At the DFT (LDA) level, a Ba substitutional on Rb (site 2 of 2) in ordered Cs0.2Rb0.8Br (Immm, No. 71) (1 out of 12) shows a substitution energy E_sub of 0.72 eV.
At the r²SCAN+D3(BJ)-ATM level, a Cd substitutional on Zn (site 4 of 5) in ZnO (P3m1, No. 156) (1 out of 15) shows a substitution energy E_sub of 1.11 eV.